DFT-PBE predicts that Fe3Co4Ni2Si3 (space group P-3m1) has an average volume per atom of 11.2 Å³/atom.
WC gives PbCa2BaSe (space group P4/mmm, tetragonal) an average volume per atom of 36.6 Å³/atom.
PET-OMat-S+D3(BJ) (machine-learned potential) gives Sc4Y3N7 (space group C2/m, monoclinic) (under biaxial strain of -3.6% in the (001) plane) an average volume per atom of 11.9 Å³/atom.
DFT (LDA) gives Pb2SSe (space group P4/mmm) an average volume per atom of 25.8 Å³/atom.